DFT results

With GGA-PBEsol, we obtain for rhombohedral TiMoC₂ (R3̄m) a ΔHf of -0.52 eV/atom. With rSCAN, we obtain for Al-site Ge in tetragonal CaLaAlO₄ (I4mm) (site fraction 1/5) (remark: doubtful) a total spin moment per cell of 0.110 Bohr magnetons and a maximum atom-resolved spin moment of 0.013 Bohr magnetons. With PBE+D3(BJ), we obtain for monoclinic TiSnSe₄ (P2₁/m) a mean atomic volume of 23.5 Å3/atom. With PET-MAD-S 1.6 (machine-learned potential), we obtain for the (001) surface of PdAs2 (Pa-3) (9.1 Å film) a surface energy per unit area of 0.88 J m⁻². With rev-vdW-DF2, we obtain for a neutral vacant Mo site (next to 3 Se and 3 Te) in trigonal ordered MoSe₁.₅Te₀.₅ (P3m1) (24-atom host supercell) an avg. 1NN radial relaxation around the defect (+ outward, − inward) of -0.065 Å and a greatest distance moved by any host atom of 0.101 Å. With PBEsol+D3(BJ), we obtain for a (110)-oriented surface of tetragonal Li₂CaSi (P4/mmm) (5.0-Å-thick slab) (remark: doubtful) a density of states within about 0.2 eV of the Fermi energy of 0.590 states/eV per atom. Calculations on In-site Sn (site 6 of 6) in trigonal In₆N₅P (P3m1) (Sn doping level: 16.7%) with r²SCAN yield a density of states within about 0.4 eV of the Fermi energy of 0.141 states/eV per atom. With HSE, we obtain for a (001)-oriented surface of orthorhombic ordered Si₀.₅Sn₀.₅ (Pmma) (d_slab = 12.2 Å, hydrogen termination) a computed bandgap energy of 0.99 eV. With GGA-PBEsol, we obtain for ilmenite-type LiAsO3 (R-3) a ΔHf of -1.69 eV/atom. With LDA, we obtain for rhombohedral ordered Sn₀.₂₅Ge₀.₇₅ (R3m) a mean atomic volume of 25.6 Å3/atom. With revTPSS, we obtain for a (0001)-oriented surface of C40 tungsten silicide (6.6-Å-thick slab) a computed bandgap energy of 0.00 eV. Measurements on WSi2 (hexagonal, P6222) find a band gap of 0.4 eV (film, from temperature dependence of resistivity, resistivity versus temperature). Calculations on a (110)-oriented surface of tetragonal Pd₂BC₂ (I4/mmm) (6.1-Å-thick slab) with GGA-PBE yield a density of states within about 0.2 eV of the Fermi energy of 0.476 states/eV per atom. With rev-vdW-DF2, we obtain for a sheet of In2Sb6Se6Te5S an E_vac − E_VBM of 5.42 eV. Calculations on Se-site Cl in monoclinic SnSiS₂Se₂ (C2) (Cl doping level: 10%) with GGA-PBE yield a total spin moment per cell of 1 Bohr magnetons and a maximum atom-resolved spin moment of 0.321 Bohr magnetons. With GGA-PBEsol, we obtain for NbTiO4 (Cm) a mean atomic volume of 12.5 Å3/atom. Calculations on a (112̄0)-oriented surface of trigonal Ag₂GaAlO₄ (P3̄m1) (6.0-Å-thick slab) with SevenNet-l3i5 (machine-learned potential) yield a surface energy per unit area of 0.76 J m⁻². With RPBE, we obtain for a (010)-oriented surface of monoclinic ordered PtGe₀.₅Si₀.₅ (P2₁/m) (5.5-Å-thick slab) an electron work function of 4.66 eV. Calculations on a (001)-oriented surface of rock-salt nickel monohydride (5.6-Å-thick slab) with PW91 (remark: doubtful) yield a density of states within about 0.2 eV of the Fermi energy of 0.622 states/eV per atom. With PW91, we obtain for the (110) surface of In (Im-3m) (15.7 Å film) an electron work function of 3.98 eV. Experimentally, In (I4/mmm) has a work function of 4.1 eV (approximate). With HSE06@PBE, we obtain for a two-dimensional (2D) nanosheet of rhombohedral BiSbI₆ (R3) (1 layer thick) a computed smallest valence-to-conduction band gap at the same k-point of 3.078 eV. With GGA-PBE, we obtain for a (101̄0) slab of AuCuSb₂ (thickness of about 11 Å, with substitution of the outermost Sb by Ag) an avg. NN distance rNN of 2.659 Å, a height difference Δz between the highest and lowest atoms of 8.963 Å and a nearest-neighbour distance from a substitution site to the rest of the slab of 2.630 Å. With GGA-PBEsol, we obtain for the (010) surface of CuAl3 (C2/m) (9.8 Å film) an electron work function of 4.17 eV. With MACE-MPA-0 (machine-learned potential), we obtain for cubic VNiSi (F4̄3m) (remark: without LO-TO splitting) a highest-frequency Γ mode without LO–TO splitting of 309 cm^-1. Calculations on a (110)-oriented surface of orthorhombic MnCoPdNi (Pmm2) (8.5-Å-thick slab) with GGA-PBEsol yield an avg. NN distance rNN of 2.440 Å, a distance between the top and bottom atomic planes of the slab of 6.627 Å and a minimum atomic pair distance r_min of 2.384 Å. Calculations on a (001)-oriented surface of Ge (germanium) (d_slab = 4.3 Å, hydrogen termination) with RPBE yield a CBM depth below vacuum of 3.29 eV. With TPSS, we obtain for cubic SrPt₂ (Fd3̄m) a density of states within about 0.4 eV of the Fermi energy of 0.570 states/eV per atom. Calculations on a (001)-oriented surface of monoclinic GeSiN₂O (P2₁) (4.8-Å-thick slab) with GGA-PBEsol yield a CBM depth below vacuum of 4.06 eV. With GGA-PBE, we obtain for tetragonal ordered Hf₀.₅Zr₀.₅Zn (P4mm) a ΔHf of -0.16 eV/atom. With r²SCAN, we obtain for a (010)-oriented surface of orthorhombic Au₂O₃ (digold trioxide) (Fdd2) (9.6-Å-thick slab) a CBM depth below vacuum of 6.31 eV. Calculations on monoclinic MgZn₃Ge₄O₁₂ (C2) with GGA-PBEsol yield a conduction-band effective mass of 0.29 m0. With GGA-PBE, we obtain for a (112̄0)-oriented surface of trigonal IrPtAl₃ (P3m1) (8.4-Å-thick slab) an electron work function of 4.75 eV. Calculations on Cd-site Au in tetragonal CdCr₂Se₄ (cadmium selenochromite) (I4₁/amd) (site fraction 1/4) with HSEsol (remark: doubtful: the moment doesn't fit the electron count, so bands are partly filled on this k-mesh) yield a computed maximum gap around the Fermi energy of 0.860 eV, a computed HOMO-LUMO energy gap ΔEHL of 0.000 eV, a total spin moment per cell of 23.5 Bohr magnetons and a maximum atom-resolved spin moment of 3.182 Bohr magnetons. When undoped CdCr2Se4 (spinel, Fd-3m) is measured, the optical gap is 1.3 eV (298 K).